When Br1 F2 Na1 (P63/mmc, No. 194) is calculated with DFT-LDA, the formation energy is -1.90 eV per atom.